tetragonal PbTiO3, +1% biaxial strain in the (110) plane / r2SCAN0 (remark: doubtful: the step to a band edge, which was taken from another method's bands, may not hold here) / calculated minimum vertical band gap: 4.685 eV
HfZrO4 (Pc), -1% uniaxial strain along [010] / HSE06@PBE / calculated minimum vertical band gap: 6.173 eV
ZrPdSe4 (P2/m) / HSE / calculated electronic band gap: 0.00 eV
NbW3S7Se (Cm), -1% uniaxial strain along [100] / GFN1-xTB (tight binding) / calculated electronic band gap: 0.00 eV